Computed values

Compound & System & Theory & Remark & Harmonic O-H stretch wavenumber [cm-1] & O-H bond length [Å] & Bader charge of H [e] \\
\hline
H interstitial in low-density amorphous InGaZnO4 (4.75 g/cm³) & +1 charge state, Ga–OH–In hydroxyl, d(Ga–O) = 1.87 Å, d(In–O) = 2.21 Å, d(H···O) = 3.07 Å to the next O & DFT (r2SCAN) & a learned potential made the glass; this method's wavenumbers just missed their lab check & 3798 & 0.964 & 0.60 \\